## Rh lattice self-diffusion
r²SCAN results
remark: this method missed its lab check
formation energy of the Rh vacancy: 1.81 eV
formation energy of the Rh self-interstitial: 6.50 eV

## EtCOOH adsorbed on bare CoSi2(111), ending in a Si-Co-Si trilayer, coverage 0.91 per nm², reacted: split into C3H5O (on Co and Si) and OH (on Si), 1 C-O bond opened
r2SCAN+rVV10 results
remark: not checked against measurements; other products may be lower
reactive adsorption energy from the gas (negative if exothermic): -1.96 eV

## F on O's site in amorphous InGaZnO4 of low density (5.53 g/cm³), charge +1, as a fluoride ion, with F bonded to Ga at 1.88 Å, Zn at 2.04 Å
r²SCAN results
remark: a learned potential made the glass
highest harmonic wavenumber of the defect's atoms, with the host held: 452 cm-1
Bader charge of that F: -0.78 e

## β-Si3N4 in P63/m, interstitial Pt, charge -1, spin 1/2, about C3h symmetry, nucleus: Pt with 9 N at 2.55 to 2.93 Å and 3 Si at 2.58 Å, part of the defect and with the most spin
PBEsol on HSE06 geometries results
remark: this charge is never the stable one
net spin on the atom (in its Voronoi cell): 0.354 electrons

## clean Ag(100) surface after uptake of 3.0 Cl atoms/nm², surface area of 1.33 nm² per cell
rev-vdW-DF2//r2SCAN+rVV10 results
remark: r2SCAN+rVV10 missed its lab check on level shifts
work function: 5.38 eV
change in work function from the unmodified surface: 0.85 eV

## gaseous Ti(C5Me5)(OMe), name: methoxo(pentamethylcyclopentadienyl)titanium
ωB97M-V//ωB97X-D3(BJ) results
remark: a ground state's spin is unsure; spin-contaminated; more diffuse functions might bind the anion more
change in the anion's energy on relaxing from the neutral's geometry: -0.05 eV

## normal Si-Si bond near the interface between Si(001) and SiO2, 0.2 Å into the amorphous SiO2 from interface 2, total charge 0, reaction: Si-Si + HCl → Si-Cl + H-Si
HISS results
remark: one path at one site in one model; an end point may not be fully relaxed; the path dips below its end; not checked against measurements
energy of the final state relative to the neutral site alone and HCl in the gas: 2.22 eV

## appearance of Cl⁺ from gaseous IrHCl2 under electron impact (co-products: IrHCl + 2 e⁻)
CCSD(T)//ωB97X-D3(BJ) results
remark: not checked against measurements
thermochemical threshold energy at 0 K: 16.68 eV

## the Si adatom on Hf/Si-terminated FeB-type HfSi(001), ideal cut, lowest-energy termination
RPBE results
remark: not checked against measurements; this ideal face wouldn't be stable in equilibrium
effective formation energy (against the bulk, stoichiometric crystal at 300 °C): -0.38 eV

## 4H-silicon carbide, Cr replacing Si (CrSi), 4H polytype, charge -2, spin 2, on the quasi-cubic site of Si, about C3v symmetry, nucleus: Cr with 4 C at 2.05 to 2.07 Å, part of the defect and with the most spin
HSE06 results
remark: not checked against measurements
quadrupole coupling eQVzz/h of ⁵³Cr: -42.6 MHz
field-gradient asymmetry η: 0.00

## gaseous CClBrI, name: bromochloroiodomethyl radical
ωB97M-V//ωB97X-D3(BJ) results
C 2p share of the extra electron's orbital in the relaxed anion: 36 %
C 2s share of the extra electron's orbital in the relaxed anion: 19 %
I 5p share of the extra electron's orbital in the relaxed anion: 18 %
Br 4p share of the extra electron's orbital in the relaxed anion: 13 %
Cl 3p share of the extra electron's orbital in the relaxed anion: 11 %
root-mean-square radius of the extra electron's orbital in the relaxed anion: 2.0 Å

## amorphous MoO3 slab with a surface OH density of 4.1 per nm², modeling the native oxide on molybdenum, reaction O-H* + HfCp(OMe)3 → O-Hf(C5H5)(OMe)2* + MeOH (HfCp(OMe)3 = (cyclopentadienyl)trimethoxohafnium), A = 1.46 nm² per cell
rev-vdW-DF2//r2SCAN+rVV10 results
remark: not checked against measurements; one patch of a glass that a learned potential made
reaction energy (from the separated reactants to the separated products): -0.88 eV
reaction energy (from the separated reactants to the separated products, with the surface annealed): -1.09 eV

## iridium (Ir) in Fm-3m, substitutional Be atom (BeIr)
LAK + defect scattering theory results
remark: spin-orbit coupling would change it
residual resistivity in the dilute limit: 4.12 μΩ cm per at.%

## an extra Ru atom in amorphous GeSe2, charge +2, Fermi level at mid-gap, mean over cells' lowest sites
r²SCAN results
remark: not checked against measurements; a learned potential made the glass; the guest binds to a flaw of the glass in some cells
solution energy (against bulk Ru): 0.86 eV
solution energy (against a free Ru atom): -5.41 eV

## amorphous HfO2 with 6.7 OH per nm², then modified (OH replaced by F: 0.8 per nm²), recoil ejection of HfF from the surface, kick along the outward normal to the group HfF as a whole, which has 6 Hf-O bonds to the surface and whose Hf lies 1.67 Å below the highest atom, 1.19 nm² cell at 0 K, one trajectory after a recoil of 15.4 eV
r2SCAN molecular dynamics results
remark: may be off, as the trajectory didn't conserve energy well; the fragment may still share charge with the slab where its flight was stopped; a learned potential made the glass
greatest force pulling the HfF back: 6.94 eV/Å
rise of the HfF at the greatest force: 2.64 Å
angle of its flight from the normal (as the HfF(OH)4 comes clear): 10 degrees
kinetic energy of its lateral motion (as the HfF(OH)4 comes clear): 0.09 eV
kinetic energy of its rotation and vibration (as the HfF(OH)4 comes clear): 1.13 eV
kinetic energy of the slab (as the HfF(OH)4 comes clear): 0.94 eV

## a shorted capacitor of polar (Pca21) HfO2 (001) between Ag(111) electrodes, 8 cation planes thick, fcc Ag strained to fit the film, abrupt single-domain model, polarization counted from cubic fluorite, at the interface that the polarization points away from
r2SCAN+rVV10 results
remark: not checked against measurements
distance from the film's outermost cations to the electrode's first plane: 3.09 Å
buckling of the electrode's first plane: 0.25 Å
Bader charge of the nearer half of the electrode: 1.91 e/nm²
mean Bader charge of the film's outermost O: -1.23 e
greatest height of the film's O beyond its outermost cations: 1.25 Å

## aqueous cleavage of the Ge-Si bond of GeH-Si at a corner of a ten-atom cage cut from silicon and capped with H, as on a (111) face, with Si elsewhere (a cluster model of SiGe) by OH⁻, 1 M etchant, +3 explicit H2O, direct reaction, no adduct formed
r2SCAN-D4/SMD//B3LYP-D4 results
remark: this method missed its lab check; no saddle was found, so a constrained structure stands in for it
Gibbs energy of the first transition state relative to the separated reactants (Ge-O forms, Ge-Si breaks and H transfer, 25 °C): 126.4 kJ/mol

## the gas-phase dissociative electron attachment e⁻ + SiMe4 → SiMe3 + CH3⁻
CCSD(T)//ωB97X-D3(BJ) results
remark: not checked against measurements
thermochemical threshold energy at 0 K: 3.88 eV

## H-covered Si0.5Ge0.5(100)(2×1) (two H per dimer, one on each atom), recoil ejection of SiH from the surface, kick 25° from the outward normal at a random open azimuth to the group SiH as a whole, which has 3 Si-Ge bonds to the surface and whose Si lies 1.47 Å below the highest atom, 1.22 nm² cell at 0 K, one trajectory after a recoil of 8.095 eV
r2SCAN molecular dynamics results
greatest force pulling the SiH back: 4.24 eV/Å
rise of the SiH at the greatest force: 1.02 Å
angle of its flight from the normal (as the SiH comes clear): 59 degrees
kinetic energy of its lateral motion (as the SiH comes clear): 0.40 eV
kinetic energy of its rotation and vibration (as the SiH comes clear): 0.22 eV
kinetic energy of the slab (as the SiH comes clear): 0.77 eV

## Nd-doped tetragonal (P42/nmc) HfO2 with Nd on 6.25% of cation sites and compensating vacancies on 1.56% of O sites, σ = 0, single SQS configuration, Hf30Nd2O63
LDA results
remark: not checked against measurements; the tetragonal cell is distorted, and is tetragonal only on average
shortest edge of the pseudocubic cell: 5.055 Å
middle edge of the pseudocubic cell: 5.058 Å
longest edge of the pseudocubic cell: 5.091 Å

## pristine W(110), MoF6 adsorbed on a full inhibitor layer of bis(dimethylamino)dimethylsilane (bound by SiMe2(NMe2)2 → SiC4H12N* + C2H6N*; 1.3 per nm²), supercell area 1.48 nm², p_gas = 10 Pa
transition-state theory on r2SCAN+rVV10 results
remark: not checked against measurements; with estimated vibrations
log10 of the equilibrium fractional coverage by the intact molecule, ignoring reactions (400 °C): 0.0

## hydrogen-covered silicon (001)-2×1 surface containing nonrebonded SB steps, reaction Ge2H6(g) + H* → GeH3* + GeH4(g) (exchange with a surface group; the molecule's Ge atom gives one of its own H atoms to the leaving group, and takes the surface's) at a surface Si atom at a step's edge, A = 4.73 nm² per surface cell
transition-state theory on RPBE//r2SCAN+rVV10 results
remark: not checked against measurements
log10 of the rate of crossing the barrier in s⁻¹ (from the gas at 1 Torr, per free site, 400 °C): -9.3
log10 of the rate of crossing the barrier in s⁻¹ (from the gas at 1 Torr, per free site, 600 °C): -6.4
log10 of the rate of crossing the barrier in s⁻¹ (from the gas at 1 Torr, per free site, 800 °C): -4.5
log10 of the rate of crossing the barrier in s⁻¹ (from the gas at 1 Torr, per free site, 1000 °C): -3.2

## the aqueous cleavage of the Ge-H bond of GeH2(SiH3)-H (a cluster model of SiGe) by F⁻, 3 further explicit waters, etchant at 1 mol/L, direct path with no adduct
LC-ωPBE-D3(BJ)/SMD//B3LYP-D4 results
remark: this method missed its lab check; ωB97M-V's barriers for Ge and SiGe are far above those from measured etch rates
Gibbs energy barrier at 25 °C (largest rise from the reactants or any minimum reached first): 186.6 kJ/mol
log10 of the Eyring rate per bond in s⁻¹ (25 °C, 1 mol/L of etchant): -19.9

## alpha-quartz silica in P3221, Sn-C pair (SnSi–CSi), charge +1, C1 symmetry, atom: the defect's C, with 3 O as neighbours
r²SCAN results
single-atom (Einstein) wavenumber (stiffest axis, with all other atoms held): 1324 cm-1
single-atom (Einstein) wavenumber (middle axis, with all other atoms held): 1256 cm-1
single-atom (Einstein) wavenumber (softest axis, with all other atoms held): 668 cm-1